| crystal | space group | method | result |
|---|---|---|---|
| tetragonal ZnCd5O6 | P-4m2, tetragonal | r²SCAN | E_f -1.15 eV per atom |
| hexagonal Sr2Ge3Al | P-6m2, hexagonal | HSE06 | mean atomic volume 25.4 A^3/atom |